First-principles data

Task: estimate the DFT-PBEsol result for Fe1 Ni2 Pt1 (Cmmm).
Answer: lattice constant a 5.122 Å, lattice constant b 7.164 Å, lattice constant c 2.616 Å, density 12.74 g/cm³ and mean distance to the nearest neighbour 2.561 Å

Task: estimate the DFT-PBE result for C5 Ta4 Zr1 (R3̄m) (pressure: 10 GPa).
Answer: change in volume -3.053 %

Task: estimate the DFT-PBE result for HfZrW3Ti3Si8 (Pmm2) (+2.4% biaxial strain in the (001) plane).
Answer: longest distance from Zr to its first shell of neighbours 3.212 Å and strain normal to the (001) plane -2.837 %

Q: What does PBE0 give for Cu2 Ga1 In1 Se4 (I4̄)?
A: The calculated band gap is 1.68 eV.

Task: estimate the HSE06@PBE result for Cd1 Hf4 O10 Zn1 (Amm2).
Answer: calculated smallest direct gap 5.307 eV

Q: What does MACE-MPA-0 (machine-learned potential) give for Al1 As4 Ga2 In1 (P3m1)?
A: The volume is 25.1 Å³/atom.

Task: estimate the PBE+D3(BJ) result for Pd1 Pt1 S2 (C2/m).
Answer: density 8.885 g/cm³, mean distance to the nearest neighbour 2.304 Å, lattice constant a 12.47 Å, lattice constant b 3.581 Å, lattice constant c 6.201 Å and β of the conventional cell 99.24 °

Q: What does PET-OMat-S (machine-learned potential) give for Hg2 Li1 Pd2 Y3 (R3̄m)?
A: The formation energy is -0.32 eV/atom.

Task: estimate the DFT-PBEsol result for Mn3 Pt1 (Pm3̄m) (remark: not the ground state).
Answer: bulk modulus 293 GPa

Task: estimate the r2SCAN+rVV10 result for Fe2 Th1 (Fd3̄m) (pressure: 12 GPa).
Answer: net magnetic moment 1.15 μB/atom

Task: estimate the PET-MAD-S 1.6 (machine-learned potential) result for Mo1 O6 W1 (P4mm) (remark: without LO-TO splitting).
Answer: highest zone-center phonon frequency 992 cm-1

Q: What does DFT (LDA) give for Si4C3Ge (Cm)?
A: The density of states within about 0.2 eV of the Fermi level is 0.218 states/eV per atom.

Task: estimate the PET-OMAD-S (machine-learned potential) result for Hg3 S5 Te1 Zn3 (P3m1).
Answer: volume 23.5 Å³/atom

Task: estimate the DFT-PBEsol result for B1 Pd2 (I4/mcm) (constrained to the Ni₂B lattice).
Answer: calculated band gap 0.00 eV

Q: What does MACE-MPA-0 (machine-learned potential) give for C1 Li1 Ni3 (Pm3̄m) (remark: without LO-TO splitting)?
A: The highest zone-center phonon frequency is 590 cm-1.

Task: estimate the r2SCAN+SOC result for thorium dodecaboride (Fm3̄m).
Answer: volume 8.4 Å³/atom